Formula; Case; Functional; Remark; Summed infrared intensity of their stretches (before the step, field normal to the surface) [km/mol]
fully passivated Si(100)-2×1 with one NH2 on each dimer atom along one side of the row and one H on each along the other; those unreacted Si-H bonds that were held in place (2 per cell) around the step N-H* + MoO2Cl2 → N-MoO2Cl* + HCl, 1.2 nm² surface cell; finite-field PBEsol; "not checked against measurements; each bond is taken as a local mode"; 35
hydroxylated (101) face of α-cristobalite SiO2 with 4.9 OH nm⁻² present as single silanols; those unreacted O-H bonds that were held in place (4 per cell) around the step O-SiMe3* + AlMe2(OiPr) → O-AlMe(OiPr)* + SiMe4 (earlier: SiMe3(NMe2) binds at O-H and loses NMe2 as HNMe2), 1.6 nm² surface cell; finite-field PBEsol; "not checked against measurements; each bond is taken as a local mode"; 21
H-covered 4H-SiC(000-1) with bilayer steps; "those unreacted C-H bonds that were held in place (36 per cell) around the step SiH2(g) + H* → SiH3* (at a surface Si atom at a step's edge; with very narrow terraces), 2.6 nm² cell"; finite-field PBEsol; "not checked against measurements; each bond is taken as a local mode"; 28
β-Si3N4(0001) with 6.0 NH2 and 6.0 NH per nm²; those unreacted N-H bonds that were held in place (19 per cell) around the step N-H* + Hf(MeCp)2Me(OMe) → N-Hf(MeCp)2(OMe)* + CH4, 1.5 nm² cell; finite-field PBEsol; "not checked against measurements; each bond is taken as a local mode"; 220
a-InGaZnO4 (6.9 OH/nm²); those unreacted O-H bonds that were held in place (4 per cell) around the step O-GaMe2* + H2O → O-GaMe(OH)* + CH4 (earlier: GaMe3 binds at O-H and loses Me as CH4), 1.2 nm² surface cell; finite-field PBEsol; "not checked against measurements; one small patch, and a learned potential made the glass; noisy force constants; each bond is taken as a local mode"; 39
fully passivated Ge(100)-2×1 with one OH on each dimer atom along one side of the row and one H on each along the other; those unreacted O-H bonds that were held in place (2 per cell) around the step O-H* + Hf(NMe2)4 → O-Hf(NMe2)3* + HNMe2, 1.3 nm² surface cell; finite-field PBEsol; "not checked against measurements; another conformer than in r2SCAN+rVV10; each bond is taken as a local mode"; 30
hydroxylated m-HfO2(-111) surface (OH coverage: 2.3 nm⁻² terminal, 2.3 nm⁻² bridging); those unreacted O-H bonds that were held in place (2 per cell) around the step O-H* + TaCl5 → O-TaCl4* + HCl, 1.3 nm² surface cell; finite-field PBEsol; "not checked against measurements; each bond is taken as a local mode"; 20
hydroxylated α-Al2O3(0001), with 15.3 bridging OH per nm²; those unreacted O-H bonds that were held in place (13 per cell) around the step O-H* + (O)2MoF4* → (O)3MoF3* + HF (earlier: MoF6 binds at O-H and loses F as HF, then the grafted group loses F as HF to another O-H), 1.4 nm² cell; finite-field PBEsol; "not checked against measurements; each bond is taken as a local mode"; 154